{"formula": "GeSb2Se4", "sg": "R3m, No. 160", "case": "2D sheet, 1 layer", "xc": "LAK", "remark": "doubtful: it includes the strain energy of another functional's geometry", "ΔEf [eV/atom]": -0.10}
{"formula": "YTe3", "sg": "Cmcm, No. 63", "xc": "rev-vdW-DF2", "remark": "doubtful: it includes the strain energy of another functional's geometry", "ΔEf [eV/atom]": -0.96}
{"formula": "CaCu5-type Ni5La", "sg": "P6/mmm, No. 191", "xc": "MACE-MPA-0 (machine-learned potential)", "ΔEf [eV/atom]": -0.28, "experiment": "formation enthalpy -161.4 kJ/mol, or -0.2788 eV/atom (298 K, Al solution calorimetry)"}
{"formula": "TiHf3CN3", "sg": "R3m, No. 160", "xc": "BLYP", "remark": "doubtful: it includes the strain energy of another functional's geometry", "ΔEf [eV/atom]": -1.67}
{"formula": "2H-InAs", "xc": "DFT-PBE", "ΔEf [eV/atom]": -0.23, "experiment": "InAs (F-43m): formation enthalpy -58.6 kJ/mol (298 K)"}
{"formula": "SnGeSe4", "sg": "I-4, No. 82", "xc": "PET-OMat-S (machine-learned potential)", "remark": "doubtful: it relaxed to a cell whose proportions differ from the given one's by over 8%", "ΔEf [eV/atom]": -0.29}
{"formula": "Ba2Ge", "sg": "Pnma", "xc": "PET-MAD-S 1.6 (machine-learned potential)", "ΔEf [eV/atom]": -0.68}
{"formula": "Sn3Ge2Si4C3", "sg": "Cm, No. 8", "xc": "SCAN", "remark": "doubtful: it includes the strain energy of another functional's geometry", "ΔEf [eV/atom]": 0.49}
{"formula": "Zr3SeS5", "case": "2D sheet", "xc": "DFT-PBEsol", "ΔEf [eV/atom]": -1.55}
{"formula": "GeBi2S2Te2", "sg": "R3m", "xc": "DFT (LDA)", "ΔEf [eV/atom]": -0.25}
{"formula": "SnO2", "sg": "P3_121, No. 152", "xc": "PW91", "remark": "doubtful: it includes the strain energy of another functional's geometry", "ΔEf [eV/atom]": -1.28, "experiment": "SnO2 (P42/mnm): formation enthalpy -579 kJ/mol (298 K)"}
{"formula": "HgCd2Mg2Te5", "sg": "C2, No. 5", "xc": "DFT (r2SCAN)", "ΔEf [eV/atom]": -0.68}